Computed values

When TiSn₂Se₆ [C2/m] is calculated with r2SCAN+rVV10, the first-neighbor distance r(Ti–Se) is 2.59 Å and the first-neighbor distance r(Sn–Se) is 2.68 Å. When KTi₂H₂F₁₁ (001) [P1̄] (outermost layer F, subsurface K) is calculated with r2SCAN, the displacement of surface fluorine atoms away from the middle of the slab is -0.16 Å. When Fe on Sc's site in Sc11Nb3O24 [P1] (site 1a at 0.53 0.28 0.18, in the growth that favours it most) is calculated with r2SCAN with HSE06 band edges (remark: further charges may be stable), the formation energy at the VBM for charge state -3 is 13.17 eV. When interstitial O in tetragonal SrZrO3 [I4/mcm] (in the growth that favours it most) is calculated with r2SCAN with HSE06 band edges (remark: further charges may be stable; The perfect crystal gains by a distortion that a defect or a carrier set off in another calculation, so it is probably unstable at 0 K, and these numbers are for the undistorted form), the defect formation energy E^f for a mid-gap Fermi level is 1.30 eV.